Simulation summary

Task: estimate the scalar-relativistic LDA result for an isolated pair of neutral O and Cu atoms (lowest electronic state found, relative to the separate atoms) (remark: not checked against measurements).
Answer: interaction energy (0.4 Å apart) 897.8 eV, interaction energy (0.45 Å apart) 622.0 eV, interaction energy (0.5 Å apart) 438.6 eV, interaction energy (0.6 Å apart) 230.8 eV, interaction energy (0.7 Å apart) 129.0 eV and interaction energy (0.8 Å apart) 74.49 eV